DFT results

Si(OEt)4 adsorbed on bare MgO(100), molecularly adsorbed at 0.71 per nm² by HSE06-D3//r2SCAN+rVV10 (remark: not checked against measurements) => adsorption energy E_ads (negative = exothermic) -2.61 eV
t-ZrO2 (101) slab in vacuum (P42/nmc, 6 cation layers), indexed on a 3.6 × 3.6 × 5.2 Å cell, bare, doped with 1 La for Zr and 1 interstitial H per 45 Å² cell, dopants in the outermost cation layer by LDA on r2SCAN+rVV10 geometries (remark: not checked against measurements) => E_sol vs. La2O3 (hexagonal, consumed), H2O (consumed) and ZrO2 (monoclinic, released) -2.495 eV per La, Δ(E_vac,near − E_vac,far) on doping (faces near to and far from the dopants) -1.18 eV